We ran DFT (LDA) on rubidium calcium zinc sulfide (Rb2CaZn2S4) (C2/m, no. 12) (remark: doubtful) and found that its hole effective mass mh* harmonically averaged over directions is 0.852 m_e.

When CuPt7Au intermetallic (Imm2, no. 44) is calculated with DFT (PBEsol), the average volume per atom is 15 A^3/atom.